compound & system & theory & remark & average energy above E$_{V}$ of the second-lowest minority-spin Ti d-derived level in the CB [eV] & E$_{bottom}$ of the second-lowest minority-spin Ti d level in the CB measured from the VBM [eV] & second-lowest minority-spin Ti-d level in the conduction band, top edge vs. VBM [eV] & occupation of the second-lowest minority-spin Ti d level in the CB [%] & Ti site share of the second-lowest spin-minority Ti d resonance in the conduction band [%] \\
\hline
Ti_Ga-doped α-Ga$_{2}$O$_{3}$ (R-3c) at 3.12% Ga-site occupancy (1.3×10^21 cm^-3) & periodic neutral dopants, r2SCAN lattice of the undoped material, dopant site symmetry 1, SOC not included & r2SCAN & not checked against measurements; another form is close in energy, and other methods may prefer it; dopant states pin the Fermi level, so the carrier count is an estimate & 6.20 & 6.12 & 6.24 & 0.0 & 74 \\